Computed values

When an H atom (neighbours Zn at 1.64 Å (which has 4 O), Zn at 1.78 Å (3 O); nearest O at 2.18 and 2.37 Å) with the most spin in its sphere at interstitial H (charge 0; as H on metal; nearest metals Zn at 1.6 Å, Zn at 1.8 Å, In at 2.7 Å, Zn at 2.9 Å and Zn at 2.9 Å) in amorphous InZnO_x (In/Zn = 1/5) is calculated with r2SCAN meta-GGA (remark: a learned potential made the glass; the structure isn't a minimum in HSE06; this form is never the stable one in HSE06), the s-channel spin population in the atom's projector augmented-wave sphere is 0.165 electrons.

We ran r²SCAN+rVV10 on substitutional Y on the Zr site with a paired O vacancy at the 180° domain boundary on the (010) plane in polar Pca2₁ ZrO2 (wall: locally Pbca with tetragonal pattern reversed and polar layers in register, charge: +1, defect positions: (0, 0, 0) and (0.25, -0.25, -0.25) in nonpolar parent cell, site: O (CN 3), wall area per complex: 54 Å², wall motion: O crosses cation plane) (remark: not checked against measurements; the defect partly reverses its neighbours; the defect changes its form as the wall passes; a layer can be half reversed, so the wall's places are only nominal; a lower path may be missing; uncorrected for its images' field, which can attract the wall) and found that its energy barrier for the domain wall to step through the defect in the easier direction is 0.945 eV, its energy barrier for the domain wall to step through the defect in the harder direction is 1.202 eV, its overall DW propagation barrier across the defect site (easier direction) is 1.279 eV and its Ea for domain-wall motion past the defect (overall, hard direction) is 1.442 eV.

When thermal ALD of Ru on Ru(0001) from RuOF4, then AlH3(N(CH3)3) (doses: 10 Pa for 2 s then 100 Pa for 10 s, with 5 s purges) is calculated with a mean-field microkinetic model on RPBE//rev-vdW-DF2 (worse than guessing on published processes) (remark: this model missed its lab check; no growth of Ru, with solid Al2O3 favoured; that may be false, as this functional puts deposition too far uphill; the co-reactant alone keeps depositing its own metal), the net per-cycle Ru growth at 100 °C is 0.00 atoms/nm² and the net per-cycle Ru growth at 200 °C is 0.00 atoms/nm².

When gaseous MoCl2(CO)3 (name: tricarbonyldichloromolybdenum) is calculated with ωB97M-V//ωB97X-D3(BJ), the Mo 4d character of the added electron's orbital in the geometry-optimised anion is 54 %, the Cl 3p character of the added electron's orbital in the geometry-optimised anion is 19 %, the O 2p character of the added electron's orbital in the geometry-optimised anion is 12 %, the C 2p character of the added electron's orbital in the geometry-optimised anion is 10 % and the rms radius of the anion orbital holding the extra electron after geometry relaxation is 1.9 Å.

We ran RPBE on r²SCAN geometries on titanium diffusion via vacancies in CoSi2 (Fm-3m, #225) (replacing cobalt, with a cobalt-site vacancy as its partner) (remark: not checked against measurements) and found that its binding energy of the solute–vacancy pair (positive values mean binding) is 1.22 eV.

When the reaction Ti(N(CH3)2)(NH3)* → Ti(HN(CH3)2)(NH2)* on N/Ti-terminated TiN(100) is calculated with rev-vdW-DF2, the N-H separation at the saddle point for the dissociating bond is 1.30 Å, the forming N-H bond distance at the TS is 1.34 Å, the absolute value of the transition-state imaginary frequency, frozen slab is 1307 1/cm, the net adsorbate charge at the transition state from Bader analysis is 0.51 e and the ZPE correction to Ea,fwd is -0.16 eV.

When the gas-phase reaction Al(CH2CHCH2)I2 → Al(CH2CHCH)I + HI is calculated with rev-vdW-DF2//PBE0-D3(BJ) (remark: the same calculation in ωB97M-V missed its lab check on main-group barriers; the saddle lies below the separated products), the one-step enthalpy of activation, 298 K is 197.5 kJ mol⁻¹.

When bromine trapped by the copper vacancy in CuAl2 (I4/mcm, #140) (Br with 6 Al and 2 Cu neighbors, one Al having left its site to become an antisite on the Cu sublattice) is calculated with r2SCAN meta-GGA (remark: not checked against measurements; the small cell strains the interstitial, raising its energy), the Eb of interstitial Br to the vacancy (no ZPE, Eb > 0 for attraction) is 1.18 eV and the interstitial Br–vacancy binding energy including zero-point energy (positive = attractive) is 1.18 eV.

When a Zn atom (bonded to 4 O and 1 H; to 5 O without the defect; 2.21 Å from the defect) at an O vacancy holding two H (charge 0; as two H on metals; the missing O was bonded to 2 Ga and 1 Zn; nearest metals Zn at 1.9 Å, Ga at 1.9 Å, Ga at 2.1 Å, Ga at 3.0 Å and Ga at 3.1 Å) in non-crystalline In–Ga–Zn oxide with [In]:[Ga]:[Zn] = 1:1:4 is calculated with HSE06 on r²SCAN geometries (remark: such values missed their lab check; a learned potential made the glass; includes a lasting rearrangement of the glass), the C_Q(⁶⁷Zn) is 20.0 MHz.

We ran r²SCAN + Boltzmann transport with a constant mean free path on ZrPtGa (P-62m, #189) (crystal structure from r2SCAN) (remark: not checked against measurements) and found that its transverse orbital magnetoresistance Δρ/ρ at Bλ = 100 T nm (averaged over three axes) is 0.91 %, its transverse orbital magnetoresistance Δρ/ρ at Bλ = 1000 T nm (averaged over three axes) is 45 %, its longitudinal Lorentz-force magnetoresistance Δρ/ρ0 (three-axis mean, B × mean free path = 100 T nm) is 0.64 % and its longitudinal Lorentz-force magnetoresistance Δρ/ρ0 (three-axis mean, B × mean free path = 1000 T nm) is 25 %.

We ran HSE06 hybrid DFT on monoclinic (P21/c) HfO2 where La occupies 3.12% of the cation sites and F occupies 1.56% of the anion sites (fully relaxed Hf31LaO63F supercell, one special quasi-random structure) (remark: not checked against measurements) and found that its shortest pseudocubic lattice parameter is 5.153 Å, its intermediate pseudocubic lattice parameter is 5.190 Å and its longest pseudocubic lattice parameter is 5.322 Å.

When a pair of neutral Ge and Ru atoms in vacuum (lowest-energy state found, with respect to the isolated atoms) is calculated with scalar-relativistic PBE0 (remark: not checked against measurements), the interatomic potential energy U(r) at r = 0.7 Å is 636.6 eV, the interatomic potential energy U(r) at r = 0.8 Å is 385.1 eV, the interatomic potential energy U(r) at r = 0.9 Å is 241.2 eV, the interatomic potential energy U(r) at r = 1 Å is 152.6 eV, the interatomic potential energy U(r) at r = 1.1 Å is 96.36 eV and the interatomic potential energy U(r) at r = 1.2 Å is 59.98 eV.

We ran r2SCAN meta-GGA on an O atom (neighbours Ga at 1.82 Å (which has 4 O), Ga at 1.83 Å (4 O), Zn at 1.97 Å (4 O)) in non-crystalline In–Ga–Zn oxide with [In]:[Ga]:[Zn] = 1:3:2 (pristine, quenched model 5) (remark: not checked against measurements; a learned potential made the glass) and found that its initial-state O 1s binding energy relative to the average for oxygen in the defect-free film is 0.10 eV.

We ran transition-state theory on rev-vdW-DF2//r²SCAN+rVV10 on GeH4 adsorbed on hydrogen-passivated Si0.5Ge0.5(100)-(2×1) surface with a single H on every dimer atom (1.22 nm² of surface per supercell) (remark: not checked against measurements; one random arrangement of the alloy) and found that its 150 °C rate constant for desorption as the intact molecule, as log10(k/s⁻¹) is 12.9.

When the reaction 1/2 N2(g) → N(surface) on initially bare RuAl(110), after adsorbing 12.0 N per nm² (1.00 nm² cell) is calculated with rev-vdW-DF2//r²SCAN+rVV10 (remark: r2SCAN+rVV10 missed its lab check; a rebuilt layer, which a real surface needn't reach; r2SCAN+rVV10's magnetism here may be an artefact), the ΔEr averaged over coverage from 0 to this value is -0.49 eV and the average reaction energy from 8.0 per nm² to this coverage is -0.72 eV.

We ran r2SCAN meta-GGA on the recoil ejection of Cl from the surface of initially bare Si(100), with buckled dimers (p(2×2)), then modified (added HCl: 1.7 per nm²) (kick along the outward normal to the Cl atom, which has 1 Cl-Si bond to the surface and is outermost, 1.18 nm² cell at 0 K) (remark: Bader's method divides the host's own bonds unreliably) and found that its mean Bader charge on the bonded Si neighbors before the kick is 0.67 e.

We ran PBE0-D3(BJ)//ωB97X-D3(BJ) on the gas-phase dissociative electron attachment e⁻ + i-Si4H10 → Si(SiH3)3⁻ + H (remark: not checked against measurements) and found that its thermochemical threshold Eth(0 K) is 1.00 eV.

When the gas-phase ion-pair formation e⁻ + ZnEt(SH) → ZnEt⁺ + SH⁻ + e⁻ is calculated with ωB97M-V//ωB97X-D3(BJ) (remark: not checked against measurements), the thermochemical threshold Eth(0 K) is 8.38 eV.

When nitrogen at an interstitial site in wurtzite ZnO (P6_3mc, #186) (charge +2, spin 1/2, about Cs symmetry, nucleus: Zn with 3 O at 1.92 to 1.93 Å, 2.92 Å from the atom with the most spin, mean of 2 alike) is calculated with DD-PBE0 on HSE06 geometries (remark: this charge is never the stable one; the isotropic part lacks core polarization), the ⁶⁷Zn Fermi contact parameter a is 4.13 MHz and the ⁶⁷Zn dipolar hyperfine coupling T (A∥ = a_iso + 2T) is 0.58 MHz.

When an O atom (bonded to 1 In and 2 Ga at 1.86 to 2.16 Å) (the higher in coupling of 2 such) in non-crystalline In–Ga–Zn oxide with [In]:[Ga]:[Zn] = 1:2:1 (pristine, quenched model 4) is calculated with r²SCAN with semicore states (remark: such values missed their lab check; a learned potential made the glass), the C_Q (e²qQ/h) of ¹⁷O is 5.88 MHz.

We ran rev-vdW-DF2//r²SCAN+rVV10 on the ligand transfer F* + CCl4 → Cl* + CFCl3, which hands Cl to a top Ga atom (originally bonded to 3 F and 2 O) on surface-fluorinated β-Ga2O3(010), 11.6 F nm⁻² (periodic surface cell, 1.37 nm² in area) (remark: not checked against measurements; the surface is metastable, as it has a lower form) and found that its ΔE_ads before reaction (negative if bound) is -0.47 eV and its reaction energy from the separated reactants to the adsorbed products, before desorption is -0.41 eV.

We ran r²SCAN+rVV10 on GeH4 on amorphous InGaZnO4 with 6.9 OH/nm² (molecular adsorbate, areal density 0.86 nm⁻²) (remark: one small patch, and a learned potential made the glass; the surface is metastable, as it has a lower form) and found that its energy cost of deforming the surface to its adsorbed geometry is 0.01 eV, its E(adsorbate in adsorbed geometry) − E(relaxed free adsorbate) is 0.01 eV, its interaction energy of the strained adsorbate and surface in the distortion/interaction analysis is -0.39 eV, its adsorption energy contribution from nonlocal vdW correlation is -0.20 eV, its ΔE_ZPE on adsorption is 0.03 eV and its highest harmonic vibrational frequency of the adsorbate is 2215 1/cm.

When gaseous S2F10 (name: disulfur decafluoride) is calculated with ωB97M-V without VV10//ωB97X-D3(BJ) (remark: not checked against measurements), the electronic contribution to the mean static polarizability is 8.90 Å^3.

When the reaction Hf(NMe2)4 → C8H23HfN4* + H* (by C-H scission; Hf(NMe2)4 = tetrakis(dimethylamido)hafnium) at a full inhibitor layer of chlorotrimethylsilane (bound by SiMe3Cl → SiC3H9* + Cl*; 2.0 per nm²) on bare W(110) slab (1.48 nm² of surface per supercell) is calculated with rev-vdW-DF2//r²SCAN+rVV10 (remark: not checked against measurements; a product has no bond to the surface, and might desorb; the inhibitors move aside, over an unknown barrier), the ΔE, separated reactants → adsorbed products is -0.14 eV.

When CH2C adsorbed on Si-terminated ZrSi2(021) (axes c < a < b) is calculated with rev-vdW-DF2, the d_min(C–Si), adsorbate C to surface Si is 1.84 Å, the d_min(C–Zr), adsorbate C to surface Zr is 2.32 Å, the d(C–C) in the adsorbate is 1.38 Å and the d(C–H) in the adsorbate is 1.10 Å.

When the reaction SiCl2OH* → SiCl2* + OH* on Mo/Si-terminated tetragonal MoSi2(110) is calculated with harmonic transition-state theory on rev-vdW-DF2 (remark: this method missed its lab check on barriers), the lg(k_fwd/s⁻¹) at 200 °C is 5.3, the lg(k_fwd/s⁻¹) at 300 °C is 6.6, the lg(k_fwd/s⁻¹) at 400 °C is 7.4 and the log10 of the backward rate constant in site⁻¹ s⁻¹ at 300 °C and unit coverages is 11.7.

We ran r²SCAN+rVV10 on monoclinic (P21/c) ZrO2 with Y on 6.25% of the cation sites, Si on 3.12% of the cation sites and compensating vacancies on 1.56% of the O sites (stress-free, one quasi-random Zr29Y2SiO63 cell) and found that its CN_eff(Y) is 6.5, its average bond length of Y is 2.251 Å, its CN_eff(Zr) is 6.5, its average bond length of Zr is 2.133 Å, its CN_eff(Si) is 4.0 and its average bond length of Si is 1.675 Å.

We ran LDA on rescaled PBEsol geometries on an Al(132) slab (Fm-3m, #225) (miscut from (111), without reconstruction) (remark: not checked against measurements) and found that its surface energy per unit area is 1.16 J/m2. As measured, Al (fcc, Fm-3m) has a mean surface energy of 1.169 J/m² (polycrystal, ultrasonic measurement).

We ran ωB97M-V//ωB97X-D3(BJ) on the gas-phase reaction Si(CH3)3(N(CH3)2) + SiH(OSiH3)3 → Si(CH3)3(Si(OSiH3)3) + HN(CH3)2 (second reactant: a molecular model of a hydride; surface modeled: silica) (remark: not checked against measurements) and found that its ΔH‡(298 K) relative to separated reactants on the singlet surface is 182.6 kJ mol⁻¹.

We ran r²SCAN + T-matrix on aluminum at an interstitial site in wurtzite GaN (P6_3mc, #186) (in the q = +3 charge state) (remark: not checked against measurements; the defect's scattering is probably a little low; a weak resonance can come from the cell's size) and found that its resonant frequency of phonon–defect scattering is 3.2 THz.

When gaseous PtF3⁺ (triplet, cation of: platinum trifluoride) is calculated with ωB97X-D3(BJ) (remark: a ground state's spin is unsure), the mode 1 harmonic frequency (6 modes sorted low to high) is 177 1/cm, the mode 2 harmonic frequency (6 modes sorted low to high) is 190 1/cm, the mode 3 harmonic frequency (6 modes sorted low to high) is 215 1/cm, the mode 4 harmonic frequency (6 modes sorted low to high) is 704 1/cm, the mode 5 harmonic frequency (6 modes sorted low to high) is 781 1/cm and the mode 6 harmonic frequency (6 modes sorted low to high) is 811 1/cm.

We ran HISS on an oxygen–silicon divacancy in quartz (SiO2) (P3_221, #154) (net spin moment: 1 μB for charge +1, 0 μB for charge 0) (remark: one charge is never the lowest (negative U)) and found that its generalized coordinate change ΔQ, charge states +1/0 is 3.46 amu^½ Å and its ΔR_max between charge states +1 and 0 is 0.26 Å.